orthorhombic titanium disilicide (space group Fddd), $\mathrm{B_{i}}$ center, most stable position, B coordination: 4 Si + 2 Ti, B precursor: B$_{2}$H$_{6}$, by-product: H$_{2}$; DFT-r2SCAN (remark: not checked against measurements); solution energy (without zero-point energy) 0.75 eV; solution energy (with zero-point energy) 0.41 eV
beta-Ga2O3 (space group C2/m), C on O's site, threefold (two tetrahedral Ga neighbors) O site, neutral, C relaxed off the site, averaged over directions; HSE06 (partly with r2SCAN force constants) + T-matrix and Boltzmann transport (remark: the same calculation in r2SCAN missed its lab check); lattice thermal conductivity at 300 K (1e17 defects/cm³) 16.2 W/(m K); lattice thermal conductivity at 300 K (1e18 defects/cm³) 16.2 W/(m K); lattice thermal conductivity at 300 K (1e19 defects/cm³) 16.0 W/(m K); lattice thermal conductivity at 300 K (1e20 defects/cm³) 14.6 W/(m K); lattice thermal conductivity at 300 K (1e21 defects/cm³) 9.90 W/(m K)
clean copper (111) surface, reaction HfCp(NMe2)3 → Hf(C5H5)(NMe2)2* + NMe2* (HfCp(NMe2)3 = (cyclopentadienyl)tris(dimethylamido)hafnium) at a full inhibitor layer of butanethiol (bound by BuSH → C4H9S* + ½ H2; 6.1 per nm²), surface cell area 1.48 nm², p = 10 Pa; transition-state theory on rev-vdW-DF2//r2SCAN+rVV10 (remark: not checked against measurements; a surface atom is drawn up, over an unknown barrier; from a constrained structure, not a true saddle; includes a rearrangement of the surface; the final products' energy is unknown; the inhibitors move aside, over an unknown barrier; with estimated vibrations); log10 of the net rate per site in s⁻¹, ignoring competing reactions (150 °C) -32.8; log10 of the net rate per site in s⁻¹, ignoring competing reactions (250 °C) -27.6; log10 of the net rate per site in s⁻¹, ignoring competing reactions (350 °C) -24.0
cubic LiRhIn$_{2}$ (space group Fm$\bar{3}$m); RPBE (remark: not checked against measurements); ballistic conductance per area (across the (001) plane) 0.784 ×10¹⁵ S/m²; ballistic conductance per area (across the (110) plane) 0.744 ×10¹⁵ S/m²; ballistic conductance per area (across the (111) plane) 0.776 ×10¹⁵ S/m²; ballistic conductance per area (mean over all planes) 0.767 ×10¹⁵ S/m²
first transition state in the aqueous cleavage of the Si-N bond of Si(OH)3-NH2 (a cluster model of silicon nitride) by water, 3 further explicit waters, in pure water, associative path; at this point: Si-O forms and 2 H transfers; B3LYP-D4/C-PCM; Si-N distance (bond to the leaving group) 1.908 Å; magnitude of the imaginary frequency 825 cm-1; Si-O distance (forming bond) 2.165 Å; angle between the forming bond and the bond to the leaving group 174 degrees
Si4O5N2 on Si(001), Si dangling bond (backed by three Si, a model of the Pb1 centre) near the interface, 1.1 Å into the Si from interface 2, Fermi level at the VBM of Si, against H2 molecules; HISS (remark: one site in one model; not checked against measurements); formation energy from the H-passivated site (charge +1) 0.92 eV; formation energy from the H-passivated site (charge 0) 1.14 eV; formation energy from the H-passivated site (charge -1) 2.61 eV
SiO$_{2}$(0001) (α-quartz, 9.7 geminal SiOH/nm²), ordered monolayer of the silanetriol C10H7F17O3Si (O-H* + R-Si(OH)3 → O-Si(OH)2R* + H2O, R = 1H,1H,2H,2H-perfluorodecyl), 2.44 molecules/nm², 1 per cell; rev-vdW-DF2 (remark: this kind of calculation missed its lab check; the silanes aren't cross-linked); monolayer thickness (from the uncoated surface's top atom to the molecules', not counting H) 10.5 Å
gaseous SiMe2Br2, name: dibromodimethylsilane; PBE0-D3(BJ)//ωB97X-D3(BJ) (remark: not checked against measurements; an electronic state is unsure); vertical ionization energy 9.94 eV
monoclinic hafnia (space group P2$_{1}$/c), $\mathrm{Vac_{O}}$–$\mathrm{Zr_{Hf}}$ pair, at the O site with 4 Hf neighbors (average distance 2.20 Å), spin moment 1 μB in the -1 charge state and 0 μB in the -2 charge state; HISS (remark: the spin is unsure; the host also self-traps holes; such values missed their lab check); emission width at 0 K (hole capture at charge -2) 0.47 eV
4H-silicon carbide, $\mathrm{Sb_{Si}}$ center, polytype 4H, site Si_h, q = +1, N$_{def}$ = 1E20 cm^-3, carrier scattering excluded; PBEsol (partly with r2SCAN force constants) + T-matrix and Boltzmann transport (remark: the same calculation in r2SCAN missed its lab check on dopants that give free carriers; from a small supercell, whose images affect the defect strongly); mean phonon-defect scattering rate from the mass change alone (2 THz) 1.2 ns⁻¹; mean phonon-defect scattering rate from the mass change alone (3 THz) 10 ns⁻¹; mean phonon-defect scattering rate from the mass change alone (4 THz) 86 ns⁻¹; mean phonon-defect scattering rate from the mass change alone (6 THz) 230 ns⁻¹; mean phonon-defect scattering rate from the mass change alone (8 THz) 69 ns⁻¹; mean phonon-defect scattering rate from the mass change alone (12 THz) 62 ns⁻¹
a free-standing (111) film of 5 cation layers cut from brookite (Pbca) TiO2, indexed on a 9.2 × 5.4 × 5.1 Å cell, bare; one-shot HSE06 on r2SCAN+rVV10 orbitals and geometries (remark: not checked against measurements); surface energy (mean of both faces) 0.87 J/m2
cyclo[C(CH$_{2}$CH$_{3}$)(SiCl$_{3}$)CHCHCHCH]* to cyclo[C(CH$_{2}$CH$_{3}$)(SiCl$_{2}$)CHCHCHCH]* + Cl* over Ni-terminated δ-Ni$_{2}$Si(100) (axes b < a < c); harmonic transition-state theory on rev-vdW-DF2 (remark: this method missed its lab check on barriers); log10 of the forward rate constant in s⁻¹ (200 °C) 4.5; log10 of the forward rate constant in s⁻¹ (300 °C) 5.8; log10 of the forward rate constant in s⁻¹ (400 °C) 6.7; log10 of the backward rate constant in s⁻¹ (300 °C, per site at unit coverages) -5.6; log10 of the reaction probability per collision from the gas (300 °C) 0.0
a 5-layer stack of WS2 in AbA BcB CbC BaB AbA stacking, sites lettered from the bottom, anions in capitals; HSE06 on r2SCAN+rVV10 geometries (remark: not checked against measurements); mean electrostatic potential at layer 2's atoms minus layer 1's (from the bottom) -42.1 mV; mean electrostatic potential at layer 3's atoms minus layer 2's (from the bottom) -0.2 mV; mean electrostatic potential at layer 4's atoms minus layer 3's (from the bottom) -49.5 mV; mean electrostatic potential at layer 5's atoms minus layer 4's (from the bottom) -6.8 mV
2,2,6,6-tetramethyl-3,5-heptanedione (enol) adsorbed on Si(100)-(2×1), with one H on each dimer atom, undissociated, 0.42 molecules/nm²; r2SCAN+rVV10 (remark: at best metastable, as a reacted form is lower in r2SCAN+rVV10); shortest nonbonded distance from adsorbate H to surface H 2.27 Å; largest change in C-C bond length on adsorption 0.010 Å
NH$_{2}$* → NH* + H* over Ir(211) with a NH precoverage of 9.1 per nm², 1.09 nm² surface supercell; rev-vdW-DF2 (remark: the layer rearranges into a higher form than its reference, and a lower one may exist); N-H distance in the transition state (breaking bond) 1.68 Å; magnitude of the transition state's imaginary frequency (rigid slab) 707 cm-1; net Bader charge on the adsorbate in the transition state -0.44 e; zero-point correction to the forward barrier -0.22 eV
gas-phase dissociative ionization e⁻ + SiMe3(NHtBu) → SiMe2(NHtBu) + CH3⁺ + 2 e⁻; ωB97M-V//ωB97X-D3(BJ) (remark: not checked against measurements); thermochemical threshold energy at 0 K 13.71 eV
gaseous Si5H12; PBE0-D3(BJ); dipole moment 0.01 D; HOMO energy -8.01 eV; computed HOMO-LUMO gap 7.59 eV; zero-point energy 263.5 kJ/mol; standard entropy at 298 K 445 J/(mol K); harmonic wavenumber of the strongest infrared band 853 cm-1
gaseous HfCpBr3, name: tribromo(cyclopentadienyl)hafnium; r2SCAN-D4//ωB97X-D3(BJ) (remark: not checked against measurements); vertical ionization energy 9.03 eV; adiabatic ionization energy 8.88 eV; vertical electron affinity 0.58 eV; adiabatic electron affinity 0.94 eV; anion vertical detachment energy 1.28 eV
layered hexagonal Al$_{0.75}$Sc$_{0.25}$N alloyed with B (8.33% of the cation sublattice), flat layers imposed, epitaxial constraint: wurtzite-phase (0001), biaxial strain -2%, single quasirandom configuration, Al$_{32}$Sc$_{12}$B$_{4}$N$_{48}$; DFT (LDA) (remark: not checked against measurements); energy relative to the wurtzite film 262.5 meV per formula unit
the gas-phase dissociation SbCl2(OMe) → SbCl(OMe) + Cl; PBE0-D3(BJ)//ωB97X-D3(BJ) (remark: not checked against measurements); bond dissociation energy at 0 K 3.55 eV
tetragonal iridium oxide (space group P4$_{2}$/mnm); r2SCAN + Boltzmann transport (remark: this method missed its lab check); phonon-limited resistivity at 673 K (along a) 25.2 μΩ cm; phonon-limited resistivity at 673 K (along c) 41.9 μΩ cm; phonon-limited resistivity at 673 K (averaged over directions) 29.1 μΩ cm
MeSH adsorbed on bare CoSi2(111), ending in a Si-Co-Si trilayer, undissociated, 0.91 molecules/nm²; rev-vdW-DF2 (remark: not checked against measurements); adsorption energy (negative if bound) -0.95 eV
Co(CH$_{2}$CHCH$_{2}$)_ads → Co_ads + CH$_{2}$CHCH$_{2}$_ads on cobalt (0001); harmonic transition-state theory on rev-vdW-DF2 (remark: this method missed its lab check on barriers; no saddle, as the path falls straight to the products); log10 of the forward rate constant in s⁻¹ (200 °C) 10.1; log10 of the forward rate constant in s⁻¹ (300 °C) 10.5; log10 of the forward rate constant in s⁻¹ (400 °C) 10.7; log10 of the backward rate constant in s⁻¹ (300 °C, per site at unit coverages) 8.8
α-Si3N4 (space group P31c), Be on Si's site, on the 6c site with 4 N neighbours at a mean 1.73 Å; r2SCAN with HSE06 band edges (remark: such peaks were too low in GaN); emission peak if radiative (electron capture at charge -1) 3.62 eV